Simulation summary

1. Au on Si's site near the interface of pseudomorphic Si0.75Ge0.25 on Si(001), 2.1 Å into the Si0.75Ge0.25 from interface 1, at a site bonded to 4 Si: HSE06 (remark: one site in one model; shallow levels aren't counted) stable charge with the Fermi level at the VBM of Si0.75Ge0.25 1 e, stable charge with the Fermi level at the CBM of Si0.75Ge0.25 -1 e
2. normal Si-Si bond with an extra Cl atom near the interface of SiO₂ on the (001) face of Si₀.₇₅Ge₀.₂₅ strained to Si, 1.6 Å into the Si0.75Ge0.25 from interface 1: TASK (remark: one site in one model; shallow levels aren't counted; the passivant doesn't stay bonded at the defect; the defect moves or rebonds away from this site; its depth differs with its charge) stable charge with the Fermi level at the VBM of Si0.75Ge0.25 0.00 e, stable charge with the Fermi level at the CBM of Si0.75Ge0.25 -1 e